gaseous HfCl, name: hafnium monochloride
functional: ωB97M-V//ωB97X-D3(BJ)
remark: not checked against measurements; not a one-electron transition, so may not be a spectrum's first strong band
vertical electron affinity EA_v: 0.30 eV

shorted metal-ferroelectric-metal structure of Pca2_1 Hf0.5Zr0.5O2(001) with Mo(110) as top and bottom electrodes, 8 cation planes thick, ordered alloy, bcc Mo strained to fit the film, single domain, polarization counted from cubic fluorite, with Si in place of all the outermost cations at its top interface, polarized away from the top interface, at the interface that the polarization points toward
functional: r²SCAN+rVV10
remark: not checked against measurements; the film reconstructed here
areal density of O(film)–Mo(electrode) contacts: 11.4 per nm²
d_min(O_film–Mo_electrode): 2.10 Å
average O–Mo contact length (O in the film, Mo in the electrode): 2.17 Å
areal density of Hf(film)–Mo(electrode) contacts: 13.9 per nm²
d_min(Hf_film–Mo_electrode): 2.79 Å
average Hf–Mo contact length (Hf in the film, Mo in the electrode): 3.27 Å

one K atom on suspended single-layer 1H-MoS2 with two vertically aligned S vacancies, one per face, at its landing site
functional: r²SCAN+rVV10
q_Bader(K): 0.89 e
local magnetic moment on the K atom from Hirshfeld partitioning: 0.01 μB
net spin moment: 1 μB
nearest-neighbour K–Mo distance: 3.72 Å

Si3N4 on polar Al0.25Ga0.75N surfaces, Si atom (bonded to 4 N at 1.70 to 1.80 Å; 1.8 Å from the defect's centre; 2.6 Å into the amorphous Si3N4 from the interface at the metal face (0001) of Al0.25Ga0.75N) at an N dangling bond (backed by two Si) (charge -1; 3.2 Å into the amorphous Si3N4 from the interface at the metal face (0001) of Al0.25Ga0.75N) in a stack
functional: PBEsol ΔSCF on HSE06 geometries
remark: atoms' shifts narrowly missed their lab check; one small model of the interface; the defect has rebonded away from its first site; the frozen core made Si's shifts 12% too large in test molecules
change in the same atom's Si 2p binding energy on introducing the defect: -0.80 eV
initial-state Si 2p binding energy shift relative to the same atom in the defect-free structure: -0.79 eV
core-hole screening contribution to the Si 2p shift with respect to the same atom in the absence of the defect: -0.01 eV

Si-I, interstitial Rh atom (Rh_i), total spin moment of 2 μB in the +1 charge state and 1 μB in the 0 charge state
functional: r²SCAN
remark: this method missed its lab check
transition level ε(+1/0) measured from the VBM: 0.01 eV
transition level ε(+1/0) measured down from the CBM: 0.76 eV

Ti single atom on pristine 1H-phase WSe2 monolayer, free-standing
functional: HSE06+rVV10 on r²SCAN+rVV10 geometries
remark: not checked against measurements; the highest hop lies on one face, not in the crossing; assumes that the spin changes freely; a lower state that displaces an atom of the sheet isn't counted
penetration barrier through the sheet from the most stable site: 1.23 eV

an isolated pair of neutral Nb and Cd atoms, lowest electronic state found, head-on collision, by centre-of-mass energy
functional: scalar-relativistic Hartree-Fock
remark: not checked against measurements
minimum internuclear distance at a collision energy of 1 eV: 2.497 Å
minimum internuclear distance at a collision energy of 3 eV: 2.205 Å
minimum internuclear distance at a collision energy of 10 eV: 1.840 Å
minimum internuclear distance at a collision energy of 30 eV: 1.516 Å
minimum internuclear distance at a collision energy of 100 eV: 1.188 Å
minimum internuclear distance at a collision energy of 300 eV: 0.931 Å

regular In-O bond near the a-Al2O3/a-InGaZnO4 interface, 3.3 Å into the amorphous InGaZnO4 from interface 2, total charge 0, reaction: In-O + H2 → In-H + H-O
functional: HISS + transition-state theory with a kT/h prefactor
remark: one path at one site in one model; may include a change elsewhere in the stack; not checked against measurements
log10(k_forward [s⁻¹]), ZPE included, at 125 °C: -0.8
log10(k_forward [s⁻¹]), ZPE included, at 400 °C: 5.0